DFT results

Ga-Zn-O in the amorphous phase (Ga:Zn at. ratio 1:1), Ga atom (bonded to 4 O at 1.81 to 1.89 Å), non-defective cell, melt-quench realization 8 / LAK on r2SCAN geometries (remark: such values missed their lab check; a learned potential made the glass) / ⁷¹Ga QCC (C_Q): 15.2 MHz